Cd3(AsO4)2 [P21/c] by r2SCAN meta-GGA → minimum arsenic–oxygen bond distance d<sub>min</sub> 1.68 Å, minimum cadmium–oxygen bond distance d<sub>min</sub> 2.12 Å
SbOF<sub>3</sub> [Imma] by r²SCAN+rVV10 → average Bader volume of Sb 9.0 Å³, average Bader volume of O 14.7 Å³, average Bader volume of F 14.0 Å³